formula, space group, system, theory, remark, minimum B-As bond length at the B core [Å], "max. B-As bond length, B core [Å]", "homonuclear B-B bond length, B core [Å]"
BAs, "F-43m, No. 216", "90° Shockley partial dislocation, Burgers vector 1/6⟨112⟩, line along ⟨110⟩, glide plane (111), core structure: glide set, with the double-period reconstruction, dipole array with cores 17 Å apart", r²SCAN, not checked against measurements, 2.00, 2.22, 1.79